PBEsol predicts that Ir4Ag3 (I4/mmm) (remark: without LO-TO splitting) has a top optical phonon of 216 cm⁻¹.
TPSS gives Zr2Co2Sn (P4/mbm) (remark: doubtful: it includes the strain energy of another functional's geometry) an energy of formation of -0.5 eV per atom.